ordered LiMg₀.₅Zn₀.₅Sb [P4̄m2, tetragonal]
functional: mBJ
calculated band gap: 1.53 eV